Simulation summary

Compound & Symmetry & System & Method & Remark & Result \\
\hline
Hf1 Pt2 Se4 Te2 & Cm, no. 8 & ε$_{biax}$ = +1% in the (001) plane & r2SCAN+D3(BJ) & - & strain energy per atom 1.845 meV atom⁻¹; average in-plane stress (tensile positive) 1.243 GPa \\
Ir1 S2 Tl1 & P6$_3$/mmc, no. 194 & - & r²SCAN & - & incompressibility 77 GPa \\
Al1 P1 S2 Se2 & P1, no. 1 & - & r²SCAN & without LO-TO splitting & ω$_{max}$(Γ) 521 cm⁻¹ \\
H8 N2 S2 Sn4 & C2/c, no. 15 & ε$_{biax}$ = -2% in the (001) plane & r2SCAN+rVV10 & - & lattice parameter a 13.99 Å; b-axis lattice constant 5.437 Å; unit cell dimension c 13.44 Å; calculated density 3.777 g/cm^3; average nearest-neighbor distance ⟨d$_{NN}$⟩ 1.769 Å; shortest H–neighbor distance in the first coordination shell 1.705 Å \\